[r2SCANh] WMgLi4O6 (#5): calculated smallest direct gap = 4.79 eV, calculated band gap in the presence of spin-orbit coupling = 4.65 eV, density ρ = 5.14 g/cm³, decomposition energy ΔE_d (compound minus competing phases) = 10 meV atom⁻¹
[HSE06] RbLu2F7 (Cmmm): calculated smallest direct gap = 8.75 eV
[HSE06] SrIn2As2 (P63/mmc): calculated smallest direct gap = 0.27 eV
[r2SCAN] Al2Co2Se2S3 (#5): calculated smallest direct gap = 1.43 eV